Simulation summary

| Compound | Case | Theory | Smallest distance between an sulfur atom and any aluminum atom [Å] | Smallest distance between an sulfur atom and any scandium atom [Å] | Sulfur solute charge by Bader partitioning [e] | Grain boundary expansion relative to the clean boundary, measured along the boundary normal [Å] |
|---|---|---|---|---|---|---|
| S substituting for Sc at the Σ3 (112)[1-10] symmetric tilt grain boundary in L12 Al3Sc | 0.61 solute atoms per nm² | DFT (r2SCAN) | 2.44 | 2.55 | -1.63 | 0.05 |